First-principles data

| Crystal | Symmetry | Case | Method | Remark | Result |
|---|---|---|---|---|---|
| monoclinic HfO2(-111) hydroxylated with 2.3 terminal OH, 2.3 bridging OH and 2.3 H2O per nm² | - | etch step *Hf + *OH + HCl(g) + H2O(g) → *Hf-Cl + H2O(g) + H2O(g) (HCl turning OH into H2O, with H2O as the proton's relay), simulation cell with a 1.31 nm² cross-section parallel to the surface | RPBE//r²SCAN+rVV10 | not checked against measurements; no saddle was found; the barrier from the intact adsorbed state is unknown | overall activation energy with desorption included, taken as the largest climb from any state to a later one 0.48 eV |
| reaction Mo(N(CH3)2)(NH)* → Mo(N(CH3)2)* + NH* on Mo/N-terminated β-Mo2N(001) | - | - | r²SCAN+rVV10//rev-vdW-DF2 | this method puts whole depositions too far uphill | reaction energy relative to isolated adsorbed species, without coadsorbate interactions 0.85 eV |
| amorphous InGaZnO4 | - | Zn atom (bonded to 4 O; 3.83 Å from the defect) at an O vacancy (charge +2; the missing O was bonded to 1 In, 1 Ga and 2 Zn; nearest metals Zn at 1.9 Å, Ga at 2.1 Å, Zn at 2.5 Å, In at 3.0 Å and Ga at 3.1 Å) | DFT-r2SCAN | not checked against measurements; a learned potential made the glass; without the cell's charged background, about 0.2 eV higher per unit of positive charge; with the core hole its sign may differ | initial-state zinc 1s core-electron binding energy minus its mean value in the film without defects -0.24 eV; change in the atom's initial-state Zn 1s binding energy on introducing the defect -0.29 eV |
| gas-phase reaction Rh2Cl6 → 2 RhCl3 | - | - | PBE0-D3(BJ) | not checked against measurements; a ground state's spin is unsure | ΔH_d at 298 K (dissociation) 178.8 kJ mol⁻¹; reaction entropy change, ΔS_r, at 298 K and 1 bar 195 J/(mol K) |
| gas-phase reaction WCl3(NH2)3 → WCl2(NH2)3 + Cl | - | - | a collision-limit estimate on ωB97M-V//PBE0-D3(BJ) | not checked against measurements | log10 of an upper bound on the high-pressure rate constant in s⁻¹ at 200 °C -5.8; log10 of an upper bound on the high-pressure rate constant in s⁻¹ at 300 °C -1.8; log10 of an upper bound on the high-pressure rate constant in s⁻¹ at 400 °C 1.1 |
| gaseous WH2Cl3 | - | name: trichlorodihydridotungsten | r²SCAN-D4//ωB97X-D3(BJ) | not checked against measurements; a structure keeps a stray imaginary mode | first vertical ionization energy 8.25 eV; ionization energy (adiabatic) 8.07 eV; EA_vert 1.60 eV; adiabatic electron affinity 2.15 eV |
| amorphous 1:3:2 indium-gallium-zinc oxide | - | O atom (bonded to 1 Ga and 3 Zn; 3.56 Å from the defect) at an O vacancy (charge +2; the missing O was bonded to 2 In and 2 Zn; nearest metals In at 2.0 Å, In at 2.2 Å, Zn at 2.7 Å, Zn at 3.2 Å and Zn at 3.7 Å) | DFT-r2SCAN | such values missed their lab check; a learned potential made the glass | C_Q(¹⁷O) 2.32 MHz; EFG asymmetry parameter η 0.79 |
| (Sc, F) co-substituted perovskite SrHfO3 (1 Sc on Hf sites and 1 F on O sites per 8 formula units) | - | lowest-energy configuration found, zero stress, space group P1, pseudocubic axes a ≤ b ≤ c, single-domain response at 0 K and constant strain | r²SCAN+rVV10 with PBEsol's Born charges and ε∞ | not checked against measurements | dielectric constant along b between fields of ±1 MV/cm 26.3; polarisation response to a 1 MV/cm field along b, in the less polarisable sense 2.23 μC/cm2; energy storage density at 1 MV/cm along b, in the stiffer direction 1.11 J/cm³; b-axis polarization induced by a 1 MV/cm field of the softer polarity 2.25 μC/cm2; energy stored per unit volume in a 1 MV/cm field along the softer of the ±b directions 1.12 J/cm³ |
| amorphous oxide of In and Zn in the atomic ratio 1:1 | - | Zn atom (bonded to 4 O at 1.94 to 2.07 Å), melt-quench model no. 4, without defects | HSE06 on r²SCAN geometries | such values missed their lab check; a learned potential made the glass | ⁶⁷Zn quadrupole coupling constant (C_Q) 13.2 MHz |
| SiH2F* → SiH2* + F* on the Si-terminated Mo3Si(110) surface | - | - | r²SCAN+rVV10//rev-vdW-DF2 | not checked against measurements | reaction energy relative to isolated adsorbed species, without coadsorbate interactions 0.04 eV |
| t-Hf0.5Zr0.5O2 (112) slab in vacuum (P42/nmc, 8 cation layers) | - | hkl relative to a 3.6 Å × 3.6 Å × 5.2 Å cell, alternating Hf and Zr cation planes, each surface covered with 1 H2O per 37 Å² cell | one-shot HSE06 on r²SCAN+rVV10 orbitals and geometries | not checked against measurements; it may have no barrier to the lower form; sensitive to the arrangement of H; only metastable; the k-mesh can miss a band edge | χ (from bulk CBM, face with higher E_vac) 2.67 eV; electron affinity measured from the bulk E_C to the lower of the two surface vacuum levels 2.45 eV |
| NH3_ads on copper (111) | - | - | RPBE//rev-vdW-DF2 | the same calculation in rev-vdW-DF2 missed its lab check on binding energies | G_ads (harmonic), 10 Pa, 200 °C 0.87 eV; G_ads (harmonic), 10 Pa, 300 °C 1.08 eV; G_ads (harmonic), 10 Pa, 400 °C 1.28 eV |
| CH2 adsorbate on Ru(0001) precovered with ethylcyclopentadienyl at an areal density of 1.9 nm⁻² | - | 1.59 nm² of surface per periodic cell | r²SCAN+rVV10//rev-vdW-DF2 | the same calculation in rev-vdW-DF2 missed its lab check on clean surfaces | E_form using CH4 gas and H2 gas as references 0.50 eV |
| the gas-phase dissociative electron attachment e⁻ + SbH2(OiPr) → SbH(OiPr) + H⁻ | - | - | PBE0-D3(BJ)//ωB97X-D3(BJ) | not checked against measurements | reaction threshold energy from thermochemistry at 0 K 2.03 eV |
| amorphous 2:1:1 indium-gallium-zinc oxide | - | 18 Ga atoms, melt-quench model no. 4, without defects | DFT-r2SCAN | not checked against measurements; a learned potential made the glass | initial-state ΔBE(Ga 1s), avg. of the 11 atoms bonded to 4 O vs. avg. of all Ga 0.00 eV; initial-state ΔBE(Ga 1s), avg. of the 6 atoms bonded to 5 O vs. avg. of all Ga -0.02 eV |
| InGaZnO4 (space group R3m) doped with 3.1×10²¹ cm⁻³ Y on 25% of the Zn sites | - | host crystal with unmixed Ga and Zn layers at its undoped r2SCAN lattice constants, regularly spaced neutral dopants, without spin-orbit effects | DFT-r2SCAN | not checked against measurements; the valence band edge is ill-defined | doping-induced shift of the lowest VBM-derived level -1.007 eV; spectral weight of the lowest sublevel of the split valence band edge 8 %; shift of the second-lowest VBM sublevel (doped − undoped) -0.882 eV; spectral weight of the second-lowest sublevel of the split valence band edge 22 %; shift on doping of the third-lowest level into which the valence band edge splits -0.474 eV; spectral weight of the third-lowest level into which the valence band edge splits 43 % |
| hydroxylated monoclinic ZrO2(-111), with 4.5 bridging OH per nm² | - | surface Zr atom (bonded to 6 O, and to Cl of the adsorbate; 1.6 Å below the adsorbate-free surface's top heavy atom) beside intact adsorbed SiMe3Cl, coverage 0.75 per nm² | PBEsol ΔSCF on r²SCAN+rVV10 geometries | its lab check passed, but had no case like this; at best metastable, as a reacted form is lower; less sure for a transition metal in a compound | E_B(Zr 3d5/2) − E_B(substrate Zr 3d5/2) -0.17 eV |
| Al-doped polar orthorhombic Hf0.5Zr0.5O2 (Pca2₁) with Al on 6.25% of cation sites and charge-compensating vacancies on 1.56% of O sites | - | (001)-oriented film at -2% epitaxial strain, biaxial, one Hf15Zr15Al2O63 special quasirandom structure, uniform switching in which polar layers become spacers and vice versa | DFT-PBEsol | the same calculation in r2SCAN+rVV10 missed its lab check; real films switch at far lower fields | forward-switching intrinsic E_c, from the steepest gradient of the energy–polarization path 9.1 MV/cm; intrinsic switching field from the maximum slope of the energy path, backward 3.9 MV/cm |
| palladium silicide (Pd2Si) | P-62m, no. 189 | - | DFT-r2SCAN | not checked against measurements | bulk ballistic conductance per unit area along [0001] at 300 K 0.469 ×10¹⁵ S/m² |
| (110) facet of body-centred cubic Mo with 8.0 N atoms per 100 Å² placed on it at random and then annealed | - | averaged over 2 configurations, surface cell area 112 Å² | DFT-r2SCAN | - | mean Mo-N bond length at the interface with the substrate, added-atom bonds only 2.02 angstrom |
| Al | Fm-3m | Ni on Al's site at the coherent twin boundary on (111) | r²SCAN (VASP) | this method missed its lab check | change in fault energy per 1% of sites, estimated for a dilute random solid solution 3.5 mJ/m² |
| wurtzite Ga0.67Sc0.33N(0001) capacitor with N-terminated MoN(0001) electrodes under short-circuit boundary conditions | - | monodomain layer 8 cation planes thick, lower-fraction cation ordered into zigzag chains, abrupt junctions, MoN (NiAs prototype) strained to be commensurate with the layer | LDA on r²SCAN+rVV10 geometries | not checked against measurements; an electrode reconstructed | electric field across the film thickness (negative when opposing the polarisation) -1.2 MV/cm |
| the reaction CoCp2* → Co(Cp)* + (Cp)* on Co(0001) | - | - | r²SCAN+rVV10//rev-vdW-DF2 | this method puts whole depositions too far uphill | reaction energy relative to isolated adsorbed species, without coadsorbate interactions -1.70 eV |
| the gas-phase dissociation Mn(MeCp)(CO)2⁺ → Mn(MeCp)(CO) + CO⁺ | - | - | ωB97M-V//ωB97X-D3(BJ) | not checked against measurements | dissociation energy (T = 0 K) 8.75 eV |
| 3C-SiC crystal (F-43m) with 3.0×10²¹ nitrogen atoms per cubic centimeter incorporated on 6.25% of its carbon sites | - | periodic dopants in the neutral charge state, lattice vectors of the r2SCAN-relaxed undoped host, spin-orbit effects omitted | HSE06 on r²SCAN geometries | this method missed its lab check | calculated doping-induced band gap change between the host-like band edges -0.039 eV |
| pseudomorphic Co on Pt(100) | - | - | r²SCAN+rVV10 | this method missed its lab check on wetting | −E_ads per atom for the first monolayer, relative to free atoms (positive = bound) 4.94 eV; energy per atom to bury the first monolayer beneath the top substrate layer -0.57 eV |
| gaseous RuF5 | - | name: ruthenium pentafluoride | r²SCAN-D4//ωB97X-D3(BJ) | not checked against measurements; a ground state's spin is unsure | adiabatic electron affinity 4.23 eV; VDE (anion) 4.74 eV |
| gas-phase reaction CaCl2 → CaCl + Cl | - | - | a collision-limit estimate on CCSD(T)//PBE0-D3(BJ) | not checked against measurements | log10 of an upper bound on the high-pressure rate constant in s⁻¹ at 200 °C -36.4; log10 of an upper bound on the high-pressure rate constant in s⁻¹ at 300 °C -27.2; log10 of an upper bound on the high-pressure rate constant in s⁻¹ at 400 °C -20.7 |
| equilibrium in water between reactants [Ge(OH)5]⁻ + H4SiO4 and products [Ge(H3SiO4)(OH)4]⁻ + H2O | - | ligand, in any protonation state: silicate | ωB97M-V/SMD//B3LYP-D4 with 12 explicit outer waters plus a DLPNO-CCSD(T) correction found without them | not checked against measurements, and ωB97M-V/SMD's mean absolute error on binding constants is 1.8 log units | log K at 25 °C 1.5 |
| gas-phase dissociative electron attachment e⁻ + HfCp2Cl2 → HfCp2Cl⁻ + Cl | - | - | B2GP-PLYP-D3(BJ)//ωB97X-D3(BJ) | not checked against measurements | reaction threshold energy from thermochemistry at 0 K 4.24 eV |
| short-circuited SrNbO3(001)/wurtzite AlN(0001)/SrNbO3(001) capacitor with NbO2-terminated electrodes | - | 8 cation planes thick, cubic perovskite SrNbO3 strained to fit the film, abrupt single-domain model, at the interface that the polarization points toward | r²SCAN+rVV10 | not checked against measurements; the electrode is strained by up to 5.7%; an electrode reconstructed | number of contacts from film Al to electrode O, normalized by interface area 8.0 per nm²; d_min(Al_film–O_electrode) 1.80 angstrom; mean contact distance d(Al_film–O_electrode) 1.83 angstrom; number of contacts from film Al to electrode Nb, normalized by interface area 17.3 per nm²; d_min(Al_film–Nb_electrode) 2.74 angstrom; mean contact distance d(Al_film–Nb_electrode) 3.10 angstrom |
| N on O's site in amorphous In-Ga-Zn oxide (In:Ga:Zn = 2:3:1) | - | at an O site originally bonded to Ga at 1.81 Å, Ga at 1.87 Å, In at 2.25 Å, Fermi level at the conduction band minimum, against ½N2 and ½O2 | HISS | a learned potential made the glass; not checked against measurements, and a related check on crystals missed; a single hole may be bound too weakly; one site in one model | charged-state formation energy (q = 0) 4.76 eV |